In the lab, unstrained BaSe (B1, Fm-3m) shows a density of 5.02 g/cm³. With DFT (PBEsol), we obtain for rock-salt BaSe [Fm-3m] (-1% biaxial strain in the (001) plane) a calculated density of 5.182 g/cm3, a mean nearest-neighbour distance of 3.246 Å, a shortest Se–neighbor distance in the first coordination shell of 3.246 Å, a maximum first-shell Se–neighbour separation r_max of 3.289 Å and a lattice strain Δd/d_0 of the (001) planes of 0.295 %.

Calculations on Au2SnIn [P3m1] with r2SCAN meta-GGA (remark: doubtful) yield a D(E) averaged from about 0.2 eV below to about 0.2 eV above E_F of 0.362 states/eV per atom.